Simulation summary

InTeI [Pca21]
functional: derived from a calculation of effective masses (r2SCAN on HSE06+D3's structure, without spin-orbit coupling)
mean electron mass within the layers in r2SCAN: 0.65 mₑ

PbHgI4 [C2/m]
functional: DFT-r2SCAN
mean electron mass within the layers in r2SCAN: 0.38 mₑ

ZnIn2Se4 [P21/m]
functional: derived from a calculation of effective masses (r2SCAN on HSE06+D3's structure, without spin-orbit coupling)
mean electron mass within the layers in r2SCAN: 0.14 mₑ

WS2 [R3m]
functional: derived from a calculation of effective masses (r2SCAN on HSE06+D3's structure, without spin-orbit coupling)
mean electron mass within the layers in r2SCAN: 0.59 mₑ

HgCdI4 [Pban]
functional: DFT-r2SCAN
mean electron mass within the layers in r2SCAN: 0.26 mₑ

InTeCl [P3m1]
functional: derived from a calculation of effective masses (r2SCAN on HSE06+D3's structure, without spin-orbit coupling)
mean electron mass within the layers in r2SCAN: 0.17 mₑ

CuSH [P-3m1]
functional: derived from a calculation of effective masses (r2SCAN on HSE06+D3's structure, without spin-orbit coupling)
mean electron mass within the layers in r2SCAN: 0.28 mₑ

Zn2P2Se6 [R-3]
functional: derived from a calculation of effective masses (r2SCAN on HSE06+D3's structure, without spin-orbit coupling)
mean electron mass within the layers in r2SCAN: 0.16 mₑ